With SevenNet-l3i5 (machine-learned potential), we obtain for Ni3Si [Fm-3m] a formation energy of -0.40 eV per atom. Experiment gives Ni3Si (Pm-3m) a formation enthalpy of -149 kJ/mol (298 K).
With DD-RSH-CAM, we obtain for CsBiS2 [R3m] (on the lattice of RbBiS2) a calculated band gap of 1.89 eV. In the lab, unstrained CsBiS2 (β, CsSbS2 type, P21/c) shows a band gap of 1.43 eV.
With M08-SO, we obtain for CTe2 [P4_2/mnm] a calculated lowest direct band-gap energy E_dir of 3.790 eV.
With DFT (PBEsol), we obtain for Ge3AsO4F3 [P1] a calculated band gap of 3.50 eV.
Calculations on Bi3Sb2Te2 [C2/m] with BEEF-vdW yield an average DOS within approximately ±0.2 eV of the Fermi level of 0.335 states/eV per atom.
With DFT (PBEsol), we obtain for Fe3Cu2Co2 [C2/m] a magnetization M of 1.49 Bohr magnetons per atom.
With HSE06 hybrid DFT, we obtain for wurtzite-stannite Cu2CdGeS4 a d_max from S to its first coordination shell of 2.561 angstrom.
With SG4, we obtain for Ta3B2 [P4/mbm] a V/N of 12.4 Å^3/atom.